DFT results

We ran DD-PBE0 on HSE06 geometries on F on O's site in monoclinic HfO2 (space group P21/c) (charge 0, spin 1/2, on the O site with 3 Hf at a mean 2.08 Å, about C1 symmetry, nucleus: Hf with 7 O at 2.06 to 2.28 Å, 3.27 Å from the atom with the most spin) and found that its Voronoi atomic spin population ρ is 0.085 electrons.
When the O interstitial in beta-silicon nitride (space group P63/m) (charge -1, spin 1/2, about Cs symmetry, nucleus: Si with 4 N at 1.74 Å, 3.06 Å from the atom with the most spin) is calculated with DFT-HSE06 (remark: this charge is never the stable one), the Voronoi atomic spin population ρ is -0.001 electrons and the local p-channel spin population (PAW-sphere projection) is -0.001 electrons.
We ran r²SCAN on HSE06 geometries on Ga on Si's site in 4H-SiC (space group P63mc) (4H polytype, charge 0, spin 1/2, on the hexagonal site of Si, about C1 symmetry, nucleus: C with 4 Si at 1.89 to 1.90 Å, 6.05 Å from the atom with the most spin) and found that its Voronoi atomic spin population ρ is 0.054 electrons.
When a silicon–oxygen divacancy in hafnon (hafnium silicate) (charge -1, spin 1/2, about C1 symmetry, nucleus: Hf with 8 O at 1.99 to 2.41 Å, 2.13 Å from the atom with the most spin) is calculated with DFT-HSE06 (remark: this charge is never the stable one), the Voronoi atomic spin population ρ is -0.006 electrons and the d-projected spin magnetization within the atom's PAW sphere is -0.007 electrons.
We ran DD-PBE0 on HSE06 geometries on the H interstitial adjacent to a P-on-Si substitution in zinc-blende SiGe (an ordered alloy, charge +1, spin 1/2, about C3v symmetry, nucleus: Ge with 4 Si at 2.39 to 2.40 Å, 8.27 Å from the atom with the most spin, mean of 3 alike) (remark: this charge is never the stable one) and found that its Voronoi atomic spin population ρ is 0.007 electrons.
We ran DFT-HSE06 on a Si vacancy adjacent to a C-on-Si substitution in alpha-quartz silica (charge -3, spin 1/2, about C1 symmetry, nucleus: Si with 4 O at 1.58 to 1.65 Å, 3.59 Å from the atom with the most spin) (remark: HSE06, which gave the structure, may spread the hole too far) and found that its Voronoi atomic spin population ρ is 0.013 electrons, its s-projected spin magnetization within the atom's PAW sphere is 0.003 electrons, its local p-channel spin population (PAW-sphere projection) is 0.006 electrons and its d-projected spin magnetization within the atom's PAW sphere is 0.007 electrons.
When a Cl-on-As substitution in zinc-blende gallium arsenide (space group F-43m) (charge +1, spin 1/2, about C3v symmetry, nucleus: Ga with 3 As at 2.45 to 2.46 Å, with the most spin) is calculated with PBEsol on HSE06 geometries (remark: this charge is never the stable one), the Voronoi atomic spin population ρ is 0.295 electrons.
We ran PBEsol on HSE06 geometries on the Mn interstitial in diamond cubic silicon (space group Fd-3m) (charge 0, spin 3/2, about C3v symmetry, nucleus: Si with 4 Si at 2.32 to 2.38 Å and 1 Mn at 2.48 Å, 2.48 Å from the atom with the most spin) and found that its Voronoi atomic spin population ρ is 0.066 electrons.